Calculated properties

r2SCAN predicts that orthorhombic TbPS [Pnma, #62] has an rms atomic displacement of terbium per Cartesian direction at 298 K of 0.073 Å, an rms atomic displacement of phosphorus per Cartesian direction at 298 K of 0.082 Å and an rms atomic displacement of sulfur per Cartesian direction at 298 K of 0.074 Å.
r2SCAN gives rhombohedral Sc2SiS [R-3m, #166] an rms atomic displacement of scandium per Cartesian direction at 298 K of 0.080 Å, an rms atomic displacement of silicon per Cartesian direction at 298 K of 0.079 Å and an rms atomic displacement of sulfur per Cartesian direction at 298 K of 0.076 Å.
r2SCAN gives hexagonal V3GaC2 [P6_3/mmc, #194] an rms atomic displacement of vanadium per Cartesian direction at 298 K of 0.051 Å, an rms atomic displacement of gallium per Cartesian direction at 298 K of 0.076 Å and an rms atomic displacement of carbon per Cartesian direction at 298 K of 0.057 Å.
r2SCAN gives cubic AgZnCr4S8 [F-43m, #216] an rms atomic displacement of silver per Cartesian direction at 298 K of 0.105 Å, an rms atomic displacement of zinc per Cartesian direction at 298 K of 0.098 Å, an rms atomic displacement of chromium per Cartesian direction at 298 K of 0.087 Å and an rms atomic displacement of sulfur per Cartesian direction at 298 K of 0.088 Å.
r2SCAN+U gives rhombohedral BaNi(SeO4)2 [R-3, #148] an rms atomic displacement of barium per Cartesian direction at 298 K of 0.105 Å, an rms atomic displacement of nickel per Cartesian direction at 298 K of 0.081 Å, an rms atomic displacement of selenium per Cartesian direction at 298 K of 0.078 Å and an rms atomic displacement of oxygen per Cartesian direction at 298 K of 0.105 Å.
r2SCAN gives PdP2 [Pa-3] an rms atomic displacement of palladium per Cartesian direction at 298 K of 0.055 Å and an rms atomic displacement of phosphorus per Cartesian direction at 298 K of 0.062 Å.
r2SCAN gives SrN2 [I4/mmm] an rms atomic displacement of strontium per Cartesian direction at 298 K of 0.089 Å and an rms atomic displacement of nitrogen per Cartesian direction at 298 K of 0.101 Å.
r2SCAN+U predicts that CoIrAsO6 [P-31c] has an rms atomic displacement of cobalt per Cartesian direction at 298 K of 0.071 Å, an rms atomic displacement of iridium per Cartesian direction at 298 K of 0.055 Å, an rms atomic displacement of arsenic per Cartesian direction at 298 K of 0.063 Å and an rms atomic displacement of oxygen per Cartesian direction at 298 K of 0.072 Å.
r2SCAN+rVV10 predicts that NbSe3 [P21/m] has an rms atomic displacement of niobium per Cartesian direction at 298 K of 0.077 Å and an rms atomic displacement of selenium per Cartesian direction at 298 K of 0.087 Å.
r2SCAN gives ScNiSi [Pnma] an rms atomic displacement of scandium per Cartesian direction at 298 K of 0.072 Å, an rms atomic displacement of nickel per Cartesian direction at 298 K of 0.078 Å and an rms atomic displacement of silicon per Cartesian direction at 298 K of 0.072 Å.
r2SCAN gives tetragonal RuZn3 [I4/mmm, #139] an rms atomic displacement of ruthenium per Cartesian direction at 298 K of 0.070 Å and an rms atomic displacement of zinc per Cartesian direction at 298 K of 0.080 Å.
r2SCAN gives monoclinic La2YScS6 [P2_1/c, #14] an rms atomic displacement of lanthanum per Cartesian direction at 298 K of 0.103 Å, an rms atomic displacement of yttrium per Cartesian direction at 298 K of 0.088 Å, an rms atomic displacement of scandium per Cartesian direction at 298 K of 0.089 Å and an rms atomic displacement of sulfur per Cartesian direction at 298 K of 0.103 Å.
r2SCAN+rVV10 predicts that trigonal Ba2SrS3 [P-3m1, #164] has an rms atomic displacement of barium per Cartesian direction at 298 K of 0.097 Å, an rms atomic displacement of strontium per Cartesian direction at 298 K of 0.097 Å and an rms atomic displacement of sulfur per Cartesian direction at 298 K of 0.101 Å.
r2SCAN+U gives rhombohedral BiMgCo3O8 [R-3m, #166] an rms atomic displacement of bismuth per Cartesian direction at 298 K of 0.061 Å, an rms atomic displacement of magnesium per Cartesian direction at 298 K of 0.075 Å, an rms atomic displacement of cobalt per Cartesian direction at 298 K of 0.053 Å and an rms atomic displacement of oxygen per Cartesian direction at 298 K of 0.067 Å.
r2SCAN gives monoclinic Pb2Cu(BO3)2 [P2_1/c, #14] an rms atomic displacement of lead per Cartesian direction at 298 K of 0.103 Å, an rms atomic displacement of copper per Cartesian direction at 298 K of 0.089 Å, an rms atomic displacement of boron per Cartesian direction at 298 K of 0.091 Å and an rms atomic displacement of oxygen per Cartesian direction at 298 K of 0.108 Å.
r2SCAN gives beta-osmium tetraphosphide an rms atomic displacement of osmium per Cartesian direction at 298 K of 0.047 Å and an rms atomic displacement of phosphorus per Cartesian direction at 298 K of 0.058 Å.